First-principles data

- adatom of silicon on the Si-terminated (100) facet of PdSi in the MnP structure, surface reconstruction not considered: r²SCAN (remark: this method missed its lab check on pure metals' adatoms; a lower path may exist; another, rearranged cut of this plane is lower; this ideal face wouldn't be stable in equilibrium) migration barrier parallel to [010] 0.37 eV, migration barrier across [010] 0.67 eV, saddle-point energy for migration across [010] relative to the path's lowest metastable state 0.60 eV